DFT results

In2BiAs (I-42d), (102) surface by the study of adsorption in HSE06+D4 (starting from r2SCAN's structures) (remark: at this coverage) -> ΔE_H* (HSE06+D4) 0.55 eV
CuGe$_{2}$Zr(112) surface (P4/nmm) by the study of adsorption in HSE06+D4 (starting from r2SCAN's structures) -> ΔE_H* (HSE06+D4) -0.76 eV, energy of adsorption of OH from the D4-corrected HSE06 hybrid functional -1.39 eV, HSE06+D4 adsorption energy difference ΔE_H* − ΔE_OH* 0.63 eV